Calculated properties

* monoclinic HfO2 in P21/c, Ba on Hf's site next to Zr on Hf's site, charge -1, spin 1/2, about C1 symmetry, nucleus: O with 1 O at 2.04 Å and 4 Hf at 2.12 to 2.74 Å, with the most spin: r2SCAN on HSE06 geometries (remark: this charge is never the stable one) e²qQ/h for ¹⁷O -6.98 MHz, local spin population from Voronoi analysis 0.499 electrons